At the r2SCAN molecular dynamics level, the recoil ejection of O from the surface of initially bare Ru(0001), then modified (added O: 4.0 per nm²) (kick along the outward normal to the O atom, which has 3 O-Ru bonds to the surface and is outermost, 0.76 nm² cell at 0 K, one trajectory after a recoil of 6.472 eV) shows a rise of the O (at 6.33 fs) of 0.53 Å, a rise of the O (at 14.24 fs) of 1.06 Å, a rise of the O (at 25.95 fs) of 1.58 Å, a rise of the O (at 40.03 fs) of 2.01 Å and a rise of the O (at 64.03 fs) of 2.52 Å.
At the r2SCAN molecular dynamics level, the recoil ejection of O from the surface of amorphous SiO2 with 1.4 free OH groups per nm² (11.25 eV primary knock-on atom O, 0.64 Å deeper than the outermost atom, 2 O–Si bonds to the slab, directed along the normal toward vacuum, 1.45 nm² cell, 0 K, one simulation) (remark: a learned potential made the glass) shows a rise of the O (at 4.75 fs) of 0.54 Å, a rise of the O (at 10.37 fs) of 1.06 Å, a rise of the O (at 18.17 fs) of 1.58 Å, a rise of the O (at 27.17 fs) of 2.01 Å, a rise of the O (at 40.67 fs) of 2.51 Å and a rise of the O (at 57.17 fs) of 3.01 Å.
At the r2SCAN molecular dynamics level, the recoil ejection of O from the surface of clean (100) surface of MgO (kick 25° from the outward normal at a random open azimuth to the O atom, which has 5 O-Mg bonds to the surface and is outermost, 1.41 nm² cell at 0 K, one trajectory after a recoil of 13.17 eV) shows a rise of the O (at 43.91 fs) of 3.53 Å, a rise of the O (at 54.09 fs) of 4.04 Å and a rise of the O (at 64.94 fs) of 4.54 Å.
According to r2SCAN molecular dynamics, the recoil ejection of O from the surface of monolayer of MoS2, then modified (added O: 0.7 per nm²) (PKA: outermost O with 1 O–S bond to the surface, E_PKA = 4.231 eV, direction: outward normal, cell: 1.40 nm², temperature: 0 K, one trajectory) has a rise of the O (at 8.63 fs) of 0.52 Å, a rise of the O (at 27.52 fs) of 1.06 Å, a rise of the O (at 48.52 fs) of 1.54 Å and a rise of the O (at 72.52 fs) of 2.04 Å.
According to r2SCAN molecular dynamics, the recoil ejection of O from the surface of bare monoclinic HfO2(-111) (kick along the outward normal to the O atom, which has 2 O-Hf bonds to the surface and is outermost, 1.31 nm² cell at 0 K, one trajectory after a recoil of 10.97 eV) has a rise of the O (at 56.59 fs) of 3.54 Å and a rise of the O (at 69.07 fs) of 4.02 Å.